Simulation summary

crystal & system & method & remark & share of the named motion in the band [%] \\
\hline
low-cristobalite SiO2(101) (single-silanol coverage: 4.9 nm⁻²) & band of the bend of CH bonded to two C and Ir (mixed with the C-C stretch of CH2 bonded to two C; the 5th highest in wavenumber of 8 such; 2 modes per cell) at the reacting site after the step O-H* + Ir(EtCp)(cod) → O-Ir(cod)* + EtCpH (cod = 1,5-cyclooctadiene), 1.6 nm² cell & r2SCAN+rVV10 & the product may have lower forms & 44 \\